Calculated properties

Formula & Case & Method & new Al-O bond length in the product [Å] \\
\hline
α-cristobalite SiO$_{2}$(101) with a single-silanol density of 4.9 nm⁻² & reaction O-AlBr2* + H2O → O-AlBr(OH)* + HBr (co-reactant's ligand exchange; following O-H* + AlBr3 → O-AlBr2* + HBr; the grafted Al is bonded to one O and one OH of the surface), A$_{cell}$ = 1.63 nm² & r2SCAN+rVV10 & 1.69 \\